Simulation summary

## amorphous SiO2 with 1.4 × 10¹⁴ free OH groups/cm², etch step (*O)2SiF2 + HF(g) + NH3(g) → (*O)SiF3 + *OH + NH3(g) (HF breaking the Si-O back bond, with NH3 as the proton's relay; once the site has reacted with 1 HF), cleavage of the 1.60 Å bond of the Si initially coordinated by F at 1.58 and 1.58 Å and O at 1.59 and 1.60 Å, cell area 1.45 nm²
HSE06-D3(BJ)//r²SCAN+rVV10 with a ωB97M-V cluster correction results
remark: not checked against measurements; a better way to the gas may need less; one patch of a glass that a learned potential made; one site of one small amorphous model; the surface is metastable, as it has a lower form
desorption energy of the gaseous product: 0.62 eV